Computed values

compound; case; theory; remark; result
the aqueous cleavage of the Si-N bond of SiCl(OH)2-NHSiH3 (a cluster model of nitride with leftover Cl) by HF2⁻ with NH4⁺; 3 further explicit waters, etchant at 1 mol/L, its parts already together, associative path; r2SCAN-D4/SMD//B3LYP-D4; "this method missed its lab check; ωB97M-V's Si-N barriers are far below those from measured etch rates"; "Gibbs energy barrier at 25 °C (largest rise from the reactants or any minimum reached first) 35.7 kJ/mol; log10 of the Eyring rate per bond in s⁻¹ (25 °C, 1 mol/L of preassociated etchant) 6.5"
aqueous oxidation of the Si-Si bond of SiF-Si across the dimer of a nine-atom cage cut from Si(100) and capped with H (a cluster model of silicon) by HO2⁻; with 3 extra water molecules treated explicitly, 1 mol L⁻¹ etchant, oxidation via a multistep mechanism; r2SCAN-D4/SMD//B3LYP-D4; "this method missed its lab check; rough, as its top isn't a saddle"; "Gibbs energy barrier at 25 °C (largest rise from the reactants or any minimum reached first) 26.3 kJ/mol; log10 of the Eyring rate per bond in s⁻¹ (25 °C, 1 mol/L of etchant) 8.2"
aqueous cleavage of the Si-O bond of Si(OH)F2-OH by F⁻ with NH4⁺; explicit solvation by 3 extra waters, 1 molar etchant in preassociated form, associative channel, distinct from the lowest channel identified; DLPNO-CCSD(T)/CBS//B3LYP-D4 plus ωB97M-V/SMD solvation; this method missed its lab check; Gibbs energy barrier at 25 °C (largest rise from the reactants or any minimum reached first) 64.7 kJ/mol
OH⁻ attack on a GeH₂(SiH₃)-SiH₃ cluster representing SiGe with Ge–Si bond rupture in aqueous medium; no additional explicit waters, 1 M etchant, direct pathway without adduct formation; DLPNO-CCSD(T)/CBS//B3LYP-D4 plus ωB97M-V/SMD solvation; "this method missed its lab check; with so few waters the barrier may be far off; ωB97M-V's barriers for Ge and SiGe are far above those from measured etch rates"; "Gibbs energy barrier at 25 °C (largest rise from the reactants or any minimum reached first) 83.4 kJ/mol; log10 of the Eyring rate per bond in s⁻¹ (25 °C, 1 mol/L of etchant) -1.8"
attack of HF₂⁻ on SiF₃-OZr(OH)₃ (a cluster representing zirconium silicate) that breaks the Si–O bond in water; 3 extra explicit H2O, [etchant] = 1 M, associative alternative to the lowest pathway found; LC-ωPBE-D3(BJ)/SMD//B3LYP-D4; "this method missed its lab check; the metal has fewer neighbors than in many solids, so may react far more easily than its film; the metal may hold too few waters; forms with a further bridge, which can be much lower, were left out"; Gibbs energy barrier at 25 °C (largest rise from the reactants or any minimum reached first) 59.8 kJ/mol
wet chemical oxidation of the Si-Ge bond in SiGe (cluster model SiH₂(OH)-GeH₃) by ClO⁻ in water; 3 additional explicit waters, etchant concentration 1 mol L⁻¹, via a stepwise oxidation mechanism, not the lowest route located; ωB97M-V/SMD//B3LYP-D4; "this method missed its lab check; only the oxidant's O transfer was searched, and its Cl transfer may be much faster; ωB97M-V's barriers for Ge and SiGe are far above those from measured etch rates"; Gibbs energy barrier at 25 °C (largest rise from the reactants or any minimum reached first) 41.6 kJ/mol
aqueous Si–Si hydrolysis of the silicon model cluster Si(SiH₃)F₂–SiH₃; in water alone, 1 additional explicit solvent water, direct route with no adduct; r2SCAN-D4/SMD//B3LYP-D4; this method missed its lab check; "Gibbs energy barrier at 25 °C (largest rise from the reactants or any minimum reached first) 101.9 kJ/mol; log10 of the Eyring rate per bond in s⁻¹ (25 °C, in pure water) -5.1"
aqueous Zr-O scission with HF as the etching species (Zr(OH)₃-OZr(OH)₃ cluster for ZrO₂); microsolvated with 1 extra explicit H₂O, c(etchant) = 1 mol L⁻¹, new group adds to the metal first; ωB97M-V/C-PCM//B3LYP-D4; "this method missed its lab check; rough, as its top isn't a saddle; the metal has fewer neighbors than in many solids, so may react far more easily than its film; the metal may hold too few waters; ωB97M-V's barriers on metals are below measured ones; forms with a further bridge, which can be much lower, were left out"; "Gibbs energy barrier at 25 °C (largest rise from the reactants or any minimum reached first) 65.1 kJ/mol; log10 of the Eyring rate per bond in s⁻¹ (25 °C, 1 mol/L of etchant) 1.4"